At the GGA-PBEsol level, a (112̄0)-oriented surface of Au1 Ga1 Te2 (R3m, No. 160) (slab thickness = 9.1 Å) shows an ionization energy of 5.12 eV.

At the r2SCAN meta-GGA level, the (110) surface of galena (PbS) (Fm-3m) (10.4 Å film) shows an electron affinity of 4.19 eV. Experimentally, PbS (Fm-3m) has an electron affinity of 4.6 eV (300 K).

According to GGA-PBE, a (110)-oriented surface of Co1 F6 Fe1 Na2 (C2/m, No. 12) (slab thickness = 8.9 Å) has an ionization energy of 4.33 eV.

At the GGA-PBEsol level, Zr4PtZn (C2/m) shows a density of states within about 0.2 eV of the Fermi level of 0.700 states/eV per atom.

At the MACE-MPA-0 (machine-learned potential) level, Ge1 O6 Si1 Sn1 (P1, No. 1) shows an elastic Debye temperature of 315.1 K.

At the GGA-PBEsol level, the (100) surface of CeNi2B2C (I4/mmm) (3.6 Å film) shows a density of states within about 0.2 eV of the Fermi level of 1.582 states/eV per atom.

According to r2SCAN meta-GGA, a neutral Al vacancy (4-fold site) in sillimanite (Al2SiO5) (Pnma) (32-atom cell) has a net spin moment of the cell of 3 μB.

At the SevenNet-l3i5 (machine-learned potential) level, the (11-20) surface of Ag2GaAlO4 (P-3m1) (4.5 Å film) shows a surface energy of 0.99 J/m2.

According to GGA-PBEsol, a (11-20) film of NiCu (about 7 Å thick ({110} on the underlying cubic axes), with Ru for the outermost Cu) has a work function of 4.59 eV.

According to GGA-PBE, a (001)-oriented surface of ordered Ge₀.₅Si₀.₅O₂ (P2/c, No. 13) (slab thickness = 4.7 Å) has a surface energy of 0.55 J/m2.

At the DFT-LDA level, a neutral titanium antisite on the vanadium site (Ti_V) in Si3 Ti3 V2 (P6₃/mcm, No. 193) (32-atom cell, μi = μi(pure element)) shows a defect formation energy of -0.08 eV.

According to GGA-PBE, neodymium substituting for cerium (NdCe) in B6 Ce1 (Pm3̄m, No. 221) (1/4 substitution) has a lattice constant a of 4.117 Å, a mean distance from the doped site to its 24 nearest neighbours of 3.024 Å and a change in volume per atom of 0.065 %.